Compound & Symmetry & Case & Theory & Zero-frequency refractive index n(0) from HSE06 bands in the IPA & Δn(ω→0) (IPA on HSE06 bands) & experiment \\
\hline
Ag₂PdPt₃S₈ & P2/m & wavelength: 589 & HSE06 with independent particles, at long wavelengths & 3.57 & 0.392 & - \\
NbVO₅ & Pnma & wavelength: 350 & HSE06 with independent particles, at long wavelengths & 2.05 & 0.024 & - \\
GaSiO₃ & P3̄1m & wavelength: 150 & HSE06 with independent particles, at long wavelengths & 1.75 & 0.028 & - \\
orthorhombic perovskite BTO & - & wavelength: 589 & HSE06 with independent particles, at long wavelengths & 2.14 & 0.067 & refractive index = 2.395 (orthorhombic, at 589 nm, least principal value), size of the birefringence = 0.115 (orthorhombic, single crystal, 273 K, n_a - n_b, orthorhombic axes, a polar) \\